{"formula": "tetragonal Ca₄AsPO", "sg": "I4mm, no. 107", "case": "fluorine-on-oxygen substitution, in the growth that favours it most", "xc": "r²SCAN with HSE06 band edges", "defect formation energy with E_F halfway between the VBM and CBM [eV]": -0.21}
{"formula": "SrMg3SiN4", "sg": "I41/a", "case": "Sr on Mg's site, site 16f at 0.03 0.4 0.06, in the growth that favours it most", "xc": "r²SCAN with HSE06 band edges", "defect formation energy with E_F halfway between the VBM and CBM [eV]": 1.47}
{"formula": "BaNdGaO4", "sg": "P212121", "case": "Ga vacancy, in the growth that favours it most", "xc": "r²SCAN with HSE06 band edges", "remark": "further charges may be stable", "defect formation energy with E_F halfway between the VBM and CBM [eV]": 0.45}
{"formula": "δ-GeS₂", "case": "chromium-on-germanium substitution, in the growth that favours it most", "xc": "r²SCAN+rVV10 with HSE06 band edges", "defect formation energy with E_F halfway between the VBM and CBM [eV]": 1.42}
{"formula": "orthorhombic GeO", "sg": "Pca2₁, no. 29", "case": "oxygen self-interstitial, in the growth that favours it most", "xc": "r²SCAN+rVV10 with HSE06 band edges", "remark": "further charges may be stable", "defect formation energy with E_F halfway between the VBM and CBM [eV]": 1.28}
{"formula": "γ-Sr₂GeSe₄", "case": "vacant selenium site, site 8c at 0.06 0.28 0.14, in the growth that favours it most", "xc": "r²SCAN+rVV10 with HSE06 band edges", "remark": "further charges may be stable", "defect formation energy with E_F halfway between the VBM and CBM [eV]": 1.58}
{"formula": "MgSi2B12", "sg": "Pnma", "case": "interstitial H, in the growth that favours it most", "xc": "r²SCAN with HSE06 band edges", "defect formation energy with E_F halfway between the VBM and CBM [eV]": 1.82}
{"formula": "monoclinic Sc₂Se₃", "sg": "C2/m, no. 12", "case": "hafnium-on-scandium substitution, site 4g at 0 0.33 0, in the growth that favours it most", "xc": "r²SCAN with HSE06 band edges", "defect formation energy with E_F halfway between the VBM and CBM [eV]": -0.63}